Compound & Symmetry & System & Theory & Remark & Result \\
\hline
PtCu$_{4}$ & I4/m & (001) slab, 7.4 Å film & HSE06 hybrid DFT & doubtful: it includes the strain energy of another functional's geometry & surface energy 1.5 J/m2 \\
CuF$_{3}$ & - & substitutional Br on the F site (Br$_{F}$) in a sheet, 1 in 24 & HISS & doubtful & ionization potential 11.1 eV \\
Y$_{2}$IrPd$_{3}$Ga$_{4}$ & P$\bar{4}$m2 & substitutional Si on the Ga site (Si$_{Ga}$) (site 2 of 3), 1 in 12 & PET-MAD-S 1.6 (machine-learned potential) & - & substitution energy 0.0 eV \\
ZrAuGaSn & Pmmm & substitutional Tl on the Ga site (Tl$_{Ga}$), 1 in 8 & DFT-LDA & doubtful: it includes the strain energy of another functional's geometry & substitution energy 0.9 eV \\